Simulation summary

- gas-phase dissociative electron attachment e⁻ + Sn(OMe)4 → Sn(OMe)3 + OCH3⁻: CCSD(T)//ωB97X-D3(BJ) (remark: not checked against measurements) thermochemical threshold at 0 K 1.73 eV
- AlP:Zn (F-43m, N_Zn = 3.8×10²⁰ cm⁻³, 1.56% of Al sites), periodically repeated neutral dopants, lattice constants fixed at the undoped r2SCAN values, no SOC: DFT-r2SCAN (remark: not checked against measurements) doping-induced shift of the lowest sublevel of the split valence band edge -0.228 eV, spectral weight (SW) of the lowest of the levels split from the top of the valence band 17 %, shift of the second-lowest VBM sublevel (doped − undoped) 0.094 eV, SW of the 2nd-lowest VBM sublevel 82 %
- the gas-phase ligand exchange RhF6 + Zn(C2H5)2 → Rh(C2H5)F5 + Zn(C2H5)F: ωB97M-V//ωB97X-D3(BJ) ratio of the Eckart tunneling-corrected to the uncorrected rate constant for the highest TS at 100 °C 1, ratio of the Eckart tunneling-corrected to the uncorrected rate constant for the highest TS at 200 °C 1, ratio of the Eckart tunneling-corrected to the uncorrected rate constant for the highest TS at 300 °C 1, ratio of the Eckart tunneling-corrected to the uncorrected rate constant for the highest TS at 400 °C 1
- the gas-phase abstraction Rh(MeCp)(chd) + Cl → Rh(cyclo[C(CH2)CHCHCHCH])(chd) + HCl, chd: 1,3-cyclohexadiene: transition-state theory with Eckart tunneling on ωB97M-V//ωB97X-D3(BJ) (remark: not checked against measurements; in ωB97M-V at 300 °C it's limited by collisions, so only an upper bound; a lower saddle may exist; overstated, as the saddle lies below the reactants; the pair may be trapped as a complex) log10(k∞/cm³ molecule⁻¹ s⁻¹) at 100 °C -9.4, log10(k∞/cm³ molecule⁻¹ s⁻¹) at 200 °C -9.4, log10(k∞/cm³ molecule⁻¹ s⁻¹) at 300 °C -9.5, log10(k∞/cm³ molecule⁻¹ s⁻¹) at 400 °C -9.8
- oxygen vacancy near the Si₄O₅N₂/Si(001) interface, 4.7 Å into the amorphous Si4O5N2 from interface 1, total charge 0, reaction: among the atoms of Si-Si + HF, a step that breaks F-H and forms Si-H and Si-F: RPBE + transition-state theory with a kT/h prefactor (remark: one path at one site in one model; a more direct path may be much lower; may include a change elsewhere in the stack; the products have a lower arrangement; no saddle lies above both ends; not checked against measurements) log10 of the reverse-reaction rate per second with zero-point vibrational energy correction, 125 °C -32.1, log10 of the reverse-reaction rate per second with zero-point vibrational energy correction, 400 °C -13.5
- InAs, point defect Nb_In, charge state +1, 1 unpaired electron, free-carrier scattering neglected: r2SCAN + T-matrix and Boltzmann transport (remark: this method missed its lab check on dopants that give free carriers; the defect's scattering is probably a little low; leaves out scattering by the defect's spin or reorientation; the host's gap nearly or wholly closes in this functional; sensitive to a small gap between the defect's levels) defect concentration for a 10% reduction in lattice thermal conductivity at 300 K 1.2e+19 cm⁻³, defect concentration for a 50% reduction in lattice thermal conductivity at 300 K 2e+20 cm⁻³
- AlH3 adsorbed on Pt(111): detailed balance with unit sticking on rev-vdW-DF2 (remark: this method missed its lab check on binding energies) log10 of the desorption rate constant in s⁻¹ at 200 °C -20.7, log10 of the desorption rate constant in s⁻¹ at 300 °C -14.3, log10 of the desorption rate constant in s⁻¹ at 400 °C -9.8
- C (space group Fd-3m), Al on C's site next to interstitial H, net spin 1 μB at charge -1 and 0 μB at charge -2: DFT-r2SCAN (remark: the pair isn't bound at some charges; such values missed their lab check) emission FWHM at 0 K for hole capture in charge state -2 0.26 eV
- TaBr5 adsorbed on Al-terminated Al3Ta(110) precovered with 5.0 C2H5 per nm², 1.4 nm² cell: rev-vdW-DF2 (remark: this method missed its lab check on clean surfaces) adsorption energy (negative values indicate binding) -0.51 eV
- regular O atom near the interface of SiO2 on Si0.75Ge0.25(001) strained to Si, 0.5 Å into the amorphous SiO2 from interface 1, total charge +1, reaction: H in a bond of the channel → H on the interface's O: DFT-r2SCAN (remark: one path at one site in one model; the reactants have a lower arrangement; only H's modes are counted; not checked against measurements) ΔZPE of the forward barrier for H -0.072 eV, zero-point energy contribution to the forward reaction barrier for deuterium -0.051 eV, zero-point energy correction to the reverse barrier for hydrogen -0.179 eV, zero-point vibrational energy correction to the reverse activation barrier, deuterium isotope -0.126 eV, reaction-energy shift from zero-point motion for ¹H 0.107 eV, zero-point energy correction to the reaction energy, with deuterium 0.076 eV
- c-BAs, point defect Pdᵢ: DD-RSH-CAM (remark: a lower state may be missing; a further charge may be stable; this method missed its lab check) only stable charge state 0.00 e
- CF3CHCHC(CF3)O adsorbed on Al/Cu-terminated θ-CuAl2(101): RPBE//rev-vdW-DF2 (remark: the same calculation in rev-vdW-DF2 missed its lab check on binding energies; the surface itself rearranges) adsorption free energy in the harmonic approximation at 200 °C and 10 Pa 0.46 eV, adsorption free energy in the harmonic approximation at 300 °C and 10 Pa 0.76 eV, adsorption free energy in the harmonic approximation at 400 °C and 10 Pa 1.06 eV
- bare wurtzite ZnO(10-10), F atom (bonded to Zn of the surface) of reacted NF3 (split into FN (on O) and 2 × F (on Zn)), coverage 0.75 per nm²: PBEsol ΔSCF on r2SCAN+rVV10 geometries (remark: its lab check passed, but had no case like this; other products may be lower; less sure, as electrons probably drifted into a level that the hole pulls down) EB(F 1s) (adsorbate-free surface E_vac = 0, calibrated to one experimental line) 688.11 eV
- amorphous In-Ga-Zn-O (In:Ga:Zn = 10:1:1), O atom (bonded to 4 In; 3.49 Å from the defect) at interstitial H (charge -1; as H on metal; nearest metals In at 1.8 Å, Ga at 2.3 Å, In at 2.9 Å, In at 2.9 Å and In at 3.7 Å): LAK on r2SCAN geometries (remark: such values missed their lab check; a learned potential made the glass; usually not the lowest form at this charge) nuclear quadrupole coupling constant C_Q of ¹⁷O 2.74 MHz
- GaN, B_Ga-P_N complex, charge +1, spin 1/2, about Cs symmetry, nucleus: Ga with 3 N at 1.92 to 1.93 Å and 1 P at 2.26 Å, 2.26 Å from the atom with the most spin: DD-PBE0 on HSE06 geometries (remark: this charge is never the stable one; the isotropic part lacks core polarization) gallium-69 contact hyperfine constant -39.5 MHz, axial hyperfine coupling constant b of ⁶⁹Ga (with A∥ = a + 2b) 3.26 MHz
- Al₂O₃ on SiO₂ (both amorphous), O atom (bonded to 1 H at 0.96 Å and 2 Al at 1.80 to 1.88 Å; bonded to the added H; 3.0 Å into the amorphous Al2O3 from the interface) at an O vacancy with added 2 H (charge +4; 2.4 Å into the amorphous Al2O3 from the interface) in a stack: r2SCAN ΔSCF on HSE06 geometries (remark: atoms' shifts narrowly missed their lab check; one small model of the interface; includes a wider rearrangement of the stack; an unsure alignment; atoms move off their sites; the passivant doesn't stay bonded at the defect) EB − ⟨EB⟩ for O 1s (average taken inside the amorphous Al₂O₃ without the defect) 3.75 eV